Calculated properties

InGaZnO4 in the amorphous phase, O atom (bonded to 3 In and 1 Zn at 1.97 to 2.21 Å), undefected host, quenched structure no. 3
functional: r²SCAN
remark: such values missed their lab check; a learned potential made the glass
C_Q(¹⁷O): 3.08 MHz
quadrupole asymmetry parameter η: 0.68